Computed values

WC run on SnCdSe2, free-standing 2D crystal, +1.5% uniaxial strain along the shortest lattice vector finished: harmonic mean of the directional hole effective masses = 0.673 m_0
GGA-PBEsol run on Y2Sc2GaN5 (R3m) finished: harmonic mean of the directional hole effective masses = 0.571 m_0
GGA-PBEsol run on In2AlP2As (I-4m2) finished: harmonic mean of the directional hole effective masses = 0.157 m_0, G_VRH = 33.46 GPa, isotropic Young's modulus in the Voigt–Reuss–Hill (VRH) scheme = 86.40 GPa, elastic constant C11 = 122.4 GPa, elastic constant C12 = 32.18 GPa
r²SCAN run on Cd5SnO6, sheet finished: harmonic mean of the directional hole effective masses = 3.843 m_0